{"formula": "the reaction CH2CHCH* → CH2CHC* + H* on Ru(0001)", "xc": "rev-vdW-DF2", "remark": "not checked against measurements", "energy of reaction with all species adsorbed separately [eV]": -0.35}
{"formula": "reaction Mo(N(CH3)2)3* → Mo(N(CH3)2)2* + N(CH3)2* on Mo(321)", "xc": "optB88-vdW//rev-vdW-DF2", "remark": "this method puts whole depositions too far uphill", "energy of reaction with all species adsorbed separately [eV]": -1.25}